Crystal; Space group; Functional; Electron band mass [mₑ]
hexagonal CdCsSb; P6₃/mmc; r2SCAN meta-GGA; 0.04
triclinic InAlZn₂Ag₂Se₆; P1; TASK; 0.18
trigonal MgCd₅STe₅; P3m1; DFT (PBEsol); 0.09
monoclinic InZnAgS₃; Cm; DFT (PBEsol); 0.09